First-principles data

Crystal	Symmetry	Method	Computed band gap [eV]
IrPS	Pmn21, orthorhombic	HSE06@PBE	2.0